Simulation summary

## K2NaCl3 (space group P-3m1), +1.5% biaxial strain in the (0001) plane
PBE results
strain energy per atom: 0.511 meV/atom
mean biaxial stress (tension positive): 0.422 GPa

## monoclinic GeSi5 (space group C2/m), -3% uniaxial deformation along [010]
MACE-MPA-0 (machine-learned potential) results
strain energy per atom: 7.862 meV/atom
σ (uniaxial, tension positive): -3.948 GPa

## cubic CsCl (space group Pm-3m), (110) plane strained biaxially by -1.5%
PBE results
strain energy per atom: 1.727 meV/atom
mean biaxial stress (tension positive): -0.439 GPa

## C (space group Ia-3), -1.2% biaxial strain in the (110) plane
SevenNet-l3i5+D3(BJ) (machine-learned potential) results
strain energy per atom: 3.988 meV/atom
mean biaxial stress (tension positive): -9.707 GPa

## monoclinic ScIn2AlO6 (space group Cm), (010) plane strained biaxially by +2%
LDA results
remark: doubtful
strain energy per atom: 9.617 meV/atom

## nevskite (BiSe) (space group P-3m1), (0001) plane strained biaxially by +1%
GFN1-xTB (tight binding) results
strain energy per atom: 1.169 meV/atom
mean biaxial stress (tension positive): 0.708 GPa

## rhombohedral Li2TaNbS6 (space group R3), (0001) plane strained biaxially by -2%
PET-OMat-S (machine-learned potential) results
strain energy per atom: 4.506 meV/atom
mean biaxial stress (tension positive): -1.813 GPa

## cubic BaSnO3 (space group Pm-3m), +0.5% uniaxial deformation along [111]
vdW-DF2 results
strain energy per atom: 0.232 meV/atom
σ (uniaxial, tension positive): 0.918 GPa

## orthorhombic NbTi3Si2Ge2 (space group Pmmm), shear strain of +1.5% between the [001] and [010] directions
MACE-MPA-0 (machine-learned potential) results
strain energy per atom: 0.180 meV/atom
τ_shear: 0.242 GPa

## ZnCd3Te4 (space group P-43m), -2.4% uniaxial strain along [110]
MACE-MPA-0 (machine-learned potential) results
strain energy per atom: 2.430 meV/atom
σ (uniaxial, tension positive): -0.935 GPa

## orthorhombic K4ZnP2 (space group C2221), (001) plane strained biaxially by +1.5%
r2SCAN results
strain energy per atom: 1.578 meV/atom
mean biaxial stress (tension positive): 0.607 GPa

## monoclinic Nb2WMoS8 (space group Cm), (100) plane strained biaxially by -3.6%, remaining dimensions unchanged
PBE+D3(BJ) results
strain energy per atom: 41.90 meV/atom
mean biaxial stress (tension positive): -11.00 GPa